compound	space group	system	theory	remark	electron affinity χ [eV]
AlGa<sub>4</sub>PAs<sub>4</sub> (100)	#44	4.0 Å film	HSE06@PBE	doubtful: the k-points may have missed a band edge, or a crossing of bands	3.41
AgPS<sub>3</sub> (010)	#12	13.5 Å film	RPBE	-	3.67